CsCl-type RuAl | PBE | DOS within ~0.2 eV of EF: 0.812 states/eV per atom | average vF: 5.455 10⁵ m/s | orientationally averaged unscreened plasma frequency: 7.677 eV | direction-averaged resistivity scaling figure of merit (ρ0λ): 5.650 10⁻¹⁶ Ω m²
CdHgSe2 in P-4m2 | PBEsol | isotropic shear modulus μ (Hill approximation): 14.40 GPa | VRH Young's modulus: 39.54 GPa | highest Γ-point phonon frequency of the simulation cell: 182.3 cm^-1 | enthalpy of mixing ΔH_mix from the F4̄3m end members HgSe and CdSe: 4.437 meV/atom | Poisson's ratio (Voigt–Reuss–Hill average): 0.373 | longitudinal sound speed in the polycrystalline material: 3.222 km/s
6H-SiC in P6₃mc, no. 186, initially P63mc, polymorph 1 | PBEsol | frequency of the lowest Γ-point optical mode (negative values denote imaginary frequencies): 139.7 cm^-1 | κ_lat ⊥ c at room temperature: 411.6 W/(m K) [measured: thermal conductivity 4.9 W/(cm K) (6H, single crystal, in the basal plane, 300 K, n-type, N impurity 1e17 per cm3, longitudinal heat flow)]
zincblende GaAs | HSE06@PBE | computed band-gap energy: 1.26 eV [measured: band gap 1.5 eV (0 K)]